Simulation summary

1. monoclinic La6AsTe3S2 (C2/m): r2SCAN+rVV10 interband imaginary permittivity ε″ at 3 eV 4.9, interband imaginary permittivity ε″ at 5 eV 8.1